Within RPBE on r2SCAN geometries, dissolved K in ZrSi2 in Cmcm (rich limits set by the pure elements or spontaneous vacancies, ignoring other compounds) (remark: the same calculation in r2SCAN missed its lab check) is found to have a Zr-rich equilibrium activation enthalpy of diffusion via V_Si, with its most stable site as the zero of energy of 0.75 eV and an activation energy for Si-vacancy-mediated diffusion at equilibrium under Si-rich conditions, referenced to the most stable site of 2.66 eV.